formula & space group & method & energy of formation [eV/atom] \\
\hline
Li$_4$GeO$_4$ & Cmcm & DFT (r2SCAN) & -2.1 \\